Simulation summary

crystal	space group	system	theory	remark	formation energy per atom [eV/atom]
Ni2Y2CGe2	C2/m, no. 12	-	BEEF-vdW	-	-0.57
BaCa2Zn2CdIn	R3m	-	SG4	-	-0.23
AuAgPd8	P2/m, no. 10	-	PET-OMat-S (machine-learned potential)	-	-0.03
AlY2La3O9	P3m1, no. 156	-	MACE-MPA-0+D3(BJ) (machine-learned potential)	-	-3.40
PbCu2BeSe4	Ama2, no. 40	-	MACE-MPA-0 (machine-learned potential)	-	-0.33
Al2Lu	P6/mmm, no. 191	-	GGA-PBEsol	-	-0.47
PdCoSi	P4/nmm, no. 129	-	RPA@r²SCAN	-	-0.44
InGa5B2Sb8	R3m	-	GGA-PBEsol	-	0.15
AlGaPd2In4	P-6m2, no. 187	-	PET-OMat-S (machine-learned potential)	-	-0.21
Co3Rh5	P4/mmm	-	GGA-PBEsol	-	0.07
SnPt5Mg	P4/mmm, no. 123	-	HSE	-	-0.61
In2ZnGeAs4	I-42m, no. 121	-	SG4	-	-0.09
CdSn3S2Se2	R-3m, no. 166	-	GGA-PBEsol	-	-0.45
C4H15B11Br6Pb	P-1, no. 2	-	r²SCAN+rVV10	-	-0.31
Ge13C	I-4m2, no. 119	-	GGA-PBEsol	-	0.19
MoWSSe2Te	P3m1, no. 156	-	SCAN+rVV10	-	-0.52
Sc4FeZn3	P4/mmm	-	GGA-PBEsol	-	-0.32
Ga4InAg2	C2/m, no. 12	-	optB88-vdW	doubtful: it includes the strain energy of another functional's geometry	0.08
NaAuSe	Cmme	-	N12	-	-0.52
InScTeS5	P1, no. 1	-	HSE	doubtful: it includes the strain energy of another functional's geometry	-0.71
AlSc3Se3S3	R3, no. 146	-	HSE	-	-1.72
Sn3In2Ag3	R-3m, no. 166	-	r²SCAN	-	0.13
In2PdRh	P4/mmm, no. 123	P4/mmm-ordered, unlike-pair fraction 67%	GGA-PBEsol	-	-0.46
Ag2CaO4	I41/a, no. 88	-	optPBE-vdW	-	-1.20